First-principles data

Al7CuNiPt3 (Amm2), neutral V_Pt (next to 7 Al and 1 Ni), 24-site supercell, all Δμ = 0 relative to the elemental phases
functional: r2SCAN
formation enthalpy: 3.83 eV

HLiO (P4/nmm), neutral O_i, 48-site supercell, all Δμ = 0 relative to the elemental phases
functional: SevenNet-l3i5+D3(BJ) (machine-learned potential)
formation enthalpy: 1.16 eV

HfN6NbZr4 (P3m1), neutral V_N (site 1 of 6), 36-site supercell, all Δμ = 0 relative to the elemental phases
functional: r2SCAN
formation enthalpy: 3.60 eV

BaScP (P4/nmm), neutral Sc-on-Ba antisite, 24-atom cell, from the pure elements
functional: r2SCAN
formation enthalpy: 1.38 eV

B2Co3Sr (P6/mmm), neutral V_B, 36-site supercell, all Δμ = 0 relative to the elemental phases
functional: r2SCAN+rVV10
formation enthalpy: 2.27 eV

Al4N2PAs (R3m), neutral P-on-As antisite, 32-atom cell, from the pure elements
functional: HSE06
remark: doubtful: it includes the strain energy of another functional's geometry
formation enthalpy: -0.62 eV

AsCu3Pd4 (I4/mmm), neutral V_Cu (next to 4 As, 2 Cu and 8 Pd), 32-site supercell, all Δμ = 0 relative to the elemental phases
functional: r2SCAN
formation enthalpy: 0.15 eV

RuTa2W (Fm-3m), neutral Ru_W, 32-site supercell, all Δμ = 0 relative to the elemental phases
functional: PET-MAD-S 1.6 (machine-learned potential)
formation enthalpy: -0.75 eV

Cd4Mg2SeTe5 (Pmm2), neutral V_Mg (site 1 of 2), 24-site supercell, all Δμ = 0 relative to the elemental phases
functional: r2SCAN+rVV10
formation enthalpy: 4.15 eV

Sn3Ge5Se3Te5 (Pm), neutral Te vacancy (site 5 of 5), 32-atom cell, from the pure elements
functional: optB88-vdW
remark: doubtful: it includes the strain energy of another functional's geometry
formation enthalpy: 0.91 eV

In3Ga2Sb5 (Cm), neutral Ga interstitial, 30-atom cell, from the pure elements
functional: r2SCAN
formation enthalpy: 1.78 eV

Pd13Ag3 (Amm2), neutral Pd vacancy (site 4 of 7), 32-atom cell, Pd-rich
functional: PBEsol
formation enthalpy: 1.37 eV